First-principles data

[HSE] Ga on W's site in free-standing monolayer 2H-WS2 (remark: such sites, shapes and spins missed their lab check): net spin moment (charge -2) = 1 μB, distance from the Ga atom to its nearest neighbour, S (charge -2) = 2.38 Å, Bader charge of the Ga atom (charge -2) = 1.41 e